Computed values

Calculations on GeSiO4 (space group Cmmm) with PW91 yield a volume per atom of 8.9 Å3/atom.

With DFT (PBEsol), we obtain for Sr3Nb2SnO9 (space group P4/mmm) a volume per atom of 13.1 Å3/atom.

With PET-OMAD-S (machine-learned potential), we obtain for Pb2ZrHfO6 (space group R3m) a volume per atom of 14.3 Å3/atom.

With DFT (PBE), we obtain for Nd2Pt3Ni4In16 (space group Cmmm) a volume per atom of 21.8 Å3/atom.